Calculated properties

crystal; method; remark; result
amorphous Al70B30 oxide; r²SCAN with HSE06's shift; a learned potential made the glass; "calculated Tauc gap 6.25 eV; refractive index at 633 nm 1.614"
melt-quenched amorphous As38Ge31Se31; r²SCAN+rVV10; a learned potential made the glass; "density 4.728 g/cm³; Young's modulus 31.8 GPa; mean coordination 3.01; mean bond length 2.453 Å; formation energy -0.0267 eV/atom"
melt-quenched amorphous C58H42 (density 2.166 g/cm³); r²SCAN+rVV10; a learned potential made the glass; "Young's modulus 230 GPa; mean coordination 3.53; mean bond length 1.485 Å; formation energy 0.192 eV/atom; pressure 17 GPa"
melt-quenched amorphous Si24Ge15Ag5Se56; r²SCAN+rVV10; a learned potential made the glass; "density 4.134 g/cm³; Young's modulus 25.5 GPa; mean coordination 2.99; mean bond length 2.418 Å; formation energy -0.242 eV/atom"
melt-quenched amorphous 91HfO2·9ZrO2; r²SCAN with HSE06's shift; a learned potential made the glass; "calculated Tauc gap 5.38 eV; refractive index at 633 nm 2.105"
melt-quenched amorphous Ge25Si8S34Se33; r²SCAN+rVV10; a learned potential made the glass; "density 3.210 g/cm³; Young's modulus 14.9 GPa; mean coordination 2.65; mean bond length 2.281 Å; formation energy -0.307 eV/atom"
melt-quenched amorphous As35Se37.7Te27.3; a learned potential; -; "density 4.754 g/cm³; number density 31.52 atoms/nm³; mean coordination 2.396"
melt-quenched amorphous 56.1Y2O3-30.8Ta2O5-13.1TiO2 (mol%); r2SCAN; a learned potential made the glass; static dielectric constant 20.3
melt-quenched amorphous Si0.62Al0.22B0.16O0.525N0.857; r2SCAN; a learned potential made the glass; static dielectric constant 7.63
melt-quenched amorphous Sb34As13Se53; r2SCAN; a learned potential made the glass; static dielectric constant 22.6
melt-quenched amorphous 33.3Ta2O5-44ZrO2-22.7HfO2 (mol%); r2SCAN; a learned potential made the glass; static dielectric constant 19.3
melt-quenched amorphous Hf0.56Si0.44O1.106N0.596; r²SCAN with HSE06's shift; a learned potential made the glass; "calculated Tauc gap 3.88 eV; refractive index at 633 nm 2.042"
melt-quenched amorphous 95.8HfO2-4.2Lu2O3 (mol%); r²SCAN with HSE06's shift; a learned potential made the glass; "calculated Tauc gap 5.51 eV; refractive index at 633 nm 2.080"
melt-quenched amorphous 67.1HfO2-15.5Ta2O5-8.7Y2O3-8.7SiO2 (mol%); r²SCAN+rVV10; a learned potential made the glass; "density 8.136 g/cm³; Young's modulus 130 GPa; mean coordination of the cations 6.21; mean bond length 2.092 Å; formation energy -3.52 eV/atom"
melt-quenched amorphous 37In2O3-46.6ZnO-8.2SiO2-8.2SnO2 (mol%); r²SCAN with HSE06's shift; a learned potential made the glass; refractive index at 633 nm 2.068
melt-quenched amorphous Hf0.46Zr0.34Mg0.12Sr0.08O1.643N0.105; r2SCAN; a learned potential made the glass; static dielectric constant 20.9
amorphous Zr56Hf44 oxynitride with 20% N; r2SCAN; a learned potential made the glass; static dielectric constant 24.7
melt-quenched amorphous 48.4B2O3-41.3SiO2-10.3Li2O (mol%); r²SCAN with HSE06's shift; a learned potential made the glass; "calculated Tauc gap 7.65 eV; refractive index at 633 nm 1.480"
melt-quenched amorphous 84.4SnO2-15.6Al2O3 (mol%); r2SCAN; a learned potential made the glass; static dielectric constant 13.2
amorphous Sn79Al21 oxide; r²SCAN+rVV10; a learned potential made the glass; "density 5.966 g/cm³; Young's modulus 127 GPa; mean coordination of the cations 5.59; mean bond length 2.022 Å; formation energy -1.99 eV/atom"
melt-quenched amorphous 70.1ZrO2-29.9Al2O3 (mol%); r²SCAN+rVV10; a learned potential made the glass; "density 4.572 g/cm³; Young's modulus 143 GPa; mean coordination of the cations 5.65; mean bond length 2.011 Å; formation energy -3.47 eV/atom"
melt-quenched amorphous Ge25Si25Te50; r²SCAN+rVV10; a learned potential made the glass; "density 4.743 g/cm³; Young's modulus 30.6 GPa; mean coordination 2.99; mean bond length 2.563 Å; formation energy 0.0591 eV/atom"
amorphous Ge50Sn11S39; r²SCAN with HSE06's shift; "a learned potential made the glass; this method failed a lab check: Tauc gap, between like materials"; calculated Tauc gap 0.788 eV
amorphous Si59Zr24Al17 oxide; r2SCAN; a learned potential made the glass; static dielectric constant 7.01